{"formula": "TiN", "sg": "Fm3̄m", "case": "Cd dissolved, rich limits from the elemental reference phases or the onset of spontaneous vacancy formation, neglecting secondary compound phases", "xc": "RPBE on r2SCAN geometries", "remark": "the same calculation in r2SCAN missed its lab check", "activation energy for Ti-vacancy-mediated diffusion at equilibrium under Ti-rich conditions, referenced to the most stable site [eV]": 4.93, "equilibrium activation energy Q for diffusion via N vacancies in the Ti-rich limit, measured from its lowest-energy site [eV]": 5.28, "equilibrium activation energy Q for diffusion via Ti vacancies in the N-rich limit, measured from its lowest-energy site [eV]": 3.16, "activation energy for N-vacancy-mediated diffusion at equilibrium under N-rich conditions, referenced to the most stable site [eV]": 10.57}
{"formula": "bare Ge(100) p(2×2) surface with tilted dimers", "case": "C atom (in C4H10AlO; bonded to H, O and 2 C) of the adsorbed product of the step AlMe2(OiPr) → AlMe(OiPr)* + Me*, at a coverage of 0.78/nm²", "xc": "PBEsol ΔSCF on r2SCAN+rVV10 geometries", "remark": "not checked against measurements; the product may have lower forms; less sure, as electrons probably drifted into a level that the hole pulls down", "C 1s CLS (zero at C attached to H, O and 2 C in gas-phase Me2AlOiPr) [eV]": -0.27}
{"formula": "TiB₂", "sg": "P6/mmm", "case": "Ga diffusing by the vacancy mechanism, on the Ti sublattice, in a pair with one Ti vacancy", "xc": "optB86b-vdW on r2SCAN geometries", "remark": "not checked against measurements; may not be converged with the cell's size", "binding energy of the solute–vacancy pair (positive values mean binding) [eV]": 0.20}
{"formula": "monolayer of MoS2, then modified (added F: 2.9 per nm²)", "case": "recoil ejection of F from the surface, kick along the outward normal to the F atom, which has 1 F-Mo bond to the surface and is outermost, 1.40 nm² cell at 0 K", "xc": "r2SCAN molecular dynamics", "remark": "not checked against measurements", "recoil energy threshold [eV]": 5.40, "recoil-threshold to frozen-atom-removal energy ratio": 1.10}